Simulation summary

optB88-vdW//r²SCAN+rVV10 run on 2×1-reconstructed Si(100) with both atoms of each dimer terminated by one H apiece, reaction SiCl4 → SiCl3* + Cl* (opening one of the surface's Si-Si bonds), 1.18 nm² cell (remark: not checked against measurements; other bonds change too) finished: reaction energy to the adsorbed products, relative to the separated reactants = -0.40 eV
rev-vdW-DF2//r²SCAN+rVV10 run on bare Ru(0001), reaction RuO4 → RuO3* + O* at a full inhibitor layer of methanesulfonic acid (bound by MeSO3H → CH3SO3* + ½ H2; 5.7 per nm²), less one molecule per cell,, 1.57 nm² cell (remark: not checked against measurements; its electronic state is in doubt; the inhibitors move aside, over an unknown barrier) finished: reaction energy to the adsorbed products, relative to the separated reactants = -2.64 eV
r²SCAN+rVV10 run on methylated amorphous SiO2 with 2.8 Si-CH3/nm² and 1.4 OH/nm² (model of SiOCH), reaction O-H* + Ru(chd)(CO)3 → O-Ru(CO)3(chd·H)* (Ru(chd)(CO)3 = tricarbonyl(1,3-cyclohexadiene)ruthenium) at a full inhibitor layer of acetic acid (bound by AcOH + OH* → C2H3O2* + H2O; 0.7 per nm²), 1.45 nm² cell (remark: not checked against measurements; one patch of a glass that a learned potential made; the slab may have a lower form) finished: reaction energy to the adsorbed products, relative to the separated reactants = 1.86 eV
rev-vdW-DF2//r²SCAN+rVV10 run on amorphous HfO2 with 6.7 OH per nm², reaction O-H* + APTES → O-Si(OEt)2(C3H8N)* + EtOH (APTES = (3-aminopropyl)triethoxysilane), 1.19 nm² cell (remark: not checked against measurements; one patch of a glass that a learned potential made) finished: reaction energy to the adsorbed products, relative to the separated reactants = -1.92 eV, E(separated products) − E(separated reactants) = -1.35 eV, product desorption energy = 0.57 eV
rev-vdW-DF2 run on decomposition of surface-bound N2H4 to surface-bound NH2NH and H on Rh(111) with 3.0 coadsorbed CH2CHCH2 per nm², 1.01 nm² cell (remark: not checked against measurements) finished: reaction energy for separately adsorbed reactants and products = -0.45 eV
optB88-vdW//rev-vdW-DF2 run on MoH2* → MoH* + H* on the Si-terminated tetragonal MoSi2(112) surface (remark: this method puts whole depositions too far uphill) finished: reaction energy for separately adsorbed reactants and products = -0.11 eV
rev-vdW-DF2 run on the reaction CHCHCCHO* → CHCHCCO* + H* on Cu(111) (remark: not checked against measurements) finished: reaction energy for separately adsorbed reactants and products = 0.37 eV
optB88-vdW//rev-vdW-DF2 run on H loss from cyclo[C(CHC)CHCHCHCHCH]* to the surface, giving cyclo[C(CC)CHCHCHCHCH]* + H*, on Mo(111) (remark: not checked against measurements) finished: reaction energy for separately adsorbed reactants and products = -0.06 eV
optB88-vdW//rev-vdW-DF2 run on surface decomposition of CH2NH* to CH2N* + H* on the Si termination of TiSi2(111) in the C54 phase (remark: not checked against measurements) finished: reaction energy for separately adsorbed reactants and products = 0.24 eV
RPBE//r²SCAN+rVV10 run on otherwise bare Si(001)-(2×1) with one C atom immediately beneath the site, reaction Cl* + H* → HCl(g) (recombinative desorption) at the two atoms of one dimer (Si-Cl and Si-H), 2.36 nm² cell (remark: not checked against measurements) finished: energy change of reaction, final state = separated products = 2.47 eV
r²SCAN+rVV10//rev-vdW-DF2 run on dissociation of adsorbed MoNF5 into adsorbed MoF5 and N on Mo/N-terminated β-Mo2N(001) (remark: this method puts whole depositions too far uphill; may include the slab's own magnetism) finished: reaction energy for separately adsorbed reactants and products = -1.48 eV
optB88-vdW//rev-vdW-DF2 run on reaction Mo(C6H6)2* → Mo(cyclo[CCHCHCHCHCH])(C6H6)* + H* on Si-terminated Mo3Si(110) (remark: this method puts whole depositions too far uphill) finished: reaction energy for separately adsorbed reactants and products = -1.35 eV